r2SCAN+rVV10 predicts that C at the Bi position (C(Bi)) in tellurobismuthite (Bi2Te3) has a nearest-neighbor C-Te distance (charge state 0) of 2.11 Å, a distance of the C atom from the lattice site, charge 0 of 1.27 Å, a nearest-neighbor C-Te distance (charge state -1) of 2.18 Å and a distance of the C atom from the lattice site, charge -1 of 0.86 Å.